Calculated properties

[r²SCAN+rVV10] a-InGaZnO4 surface at a coverage of 6.9 OH/nm², band of the wag of CH2 bonded to C and N (mixed with the umbrella of CH3 bonded to C; 2 modes per cell) at the reacting site before the step O-H* + O-SiH2(NEt2)* → (O)2SiH2* + HNEt2 (earlier: SiH2(NEt2)2 binds at O-H and loses NEt2 as HNEt2), lateral cell size 1.2 nm² (remark: one small patch, and a learned potential made the glass): share of the named motion in the band = 63 %
[RPBE//rev-vdW-DF2] step CH3N(CH2)CH2* → CH2NCH2* + CH3* on the (001) surface of η2-CuAl (b < c < a) with Al/Cu termination (remark: a stray imaginary mode, so a lower structure may lie near): activation barrier from the adsorbed reactant = 1.77 eV